First-principles data

1. hexagonal indium(II) sulfide [No. 187]: PET-MAD-S 1.6+D3(BJ) (machine-learned potential) lowest optical phonon at the zone centre (negative if imaginary) 21.85 cm⁻¹
2. trigonal Sb4Al2P3As3 [No. 156]: SevenNet-l3i5 (machine-learned potential) lowest optical phonon at the zone centre (negative if imaginary) -28.48 cm⁻¹
3. D022 titanium trialuminide: DFT-LDA lowest optical phonon at the zone centre (negative if imaginary) 204.3 cm⁻¹
4. cubic FeCo [No. 221]: DFT (PBE) lowest optical phonon at the zone centre (negative if imaginary) 261.4 cm⁻¹
5. niobium(IV) selenide, two-dimensional (2D) nanosheet: DFT (PBE) lowest optical phonon at the zone centre (negative if imaginary) 123.5 cm⁻¹
6. wurtzite zinc monosulfide [No. 186], +0.8% [11-20] uniaxial strain: Stillinger-Weber (force field) lowest optical phonon at the zone centre (negative if imaginary) 85.01 cm⁻¹
7. V2SeS [P-6m2]: PET-MAD-S 1.6 (machine-learned potential) lowest optical phonon at the zone centre (negative if imaginary) 183.2 cm⁻¹
8. rhombohedral Fe2Co3Ni3 [No. 166]: SevenNet-0 (machine-learned potential) lowest optical phonon at the zone centre (negative if imaginary) 96.97 cm⁻¹